Within r2SCAN, SrPuRuO6 (space group P-31c, No. 163) is found to have an electron mass (in the ab plane) of 8.1 m_e.

Within r2SCAN+rVV10, Ba3Pd2Sb4 (space group C2/m, No. 12) is found to have a resistivity times mean free path along worst axis of 80.2 ×10⁻¹⁶ Ω m².

Within r2SCAN+SOC, TlInAt2 (space group R-3m, No. 166) is found to have a valence spin splitting of 0.00 meV, a valence spin splitting coefficient α of 0.00 eV Å, a conduction spin splitting of 0.00 meV and a conduction spin splitting coefficient α of 0.00 eV Å.

Ho2HfS5 (space group Pnma, No. 62) was studied in r2SCAN shifted to the HSE06 gap (remark: 4f levels left out), where its calculated onset above band gap equals 0.51 eV, its onset of direct absorption at 10 per μm equals 3.27 eV, its direct absorption at 589 nm equals 0.12 per μm and its efficiency of an ideal solar cell 0.5 μm thick by direct absorption equals 11.0 %.